Calculated properties

HSE06 hybrid DFT run on tetragonal SrIrBN (No. 129) (remark: doubtful: it includes the strain energy of another functional's geometry) finished: ΔEf = -0.76 eV/atom
PET-OMAD-S (machine-learned potential) run on CaCu2Al2 (P4/nmm) finished: ΔEf = -0.26 eV/atom
HSE06 hybrid DFT run on triclinic ordered BeGe₀.₅Si₀.₅AsP (No. 1) finished: ΔEf = -0.34 eV/atom
PET-MAD-S 1.6 (machine-learned potential) run on AgIn3 (P-6m2) finished: ΔEf = 0.04 eV/atom
DFT (PBEsol) run on CsSnSb (C2/m) finished: ΔEf = -0.35 eV/atom
HSE06 hybrid DFT run on orthorhombic Mn-Al compound MnAl (No. 51) (remark: doubtful: it includes the strain energy of another functional's geometry) finished: ΔEf = 0.02 eV/atom [experimental value: MnAl (phase not stated): formation enthalpy -43.4 kJ/mol]
HSE06 hybrid DFT run on tetragonal Y-Cu-Ga compound Y₅Cu₄Ga (No. 123) (remark: doubtful: it includes the strain energy of another functional's geometry) finished: ΔEf = -0.34 eV/atom
LAK run on W2Co3Ni3 (R32) (remark: doubtful: it includes the strain energy of another functional's geometry) finished: ΔEf = 0.32 eV/atom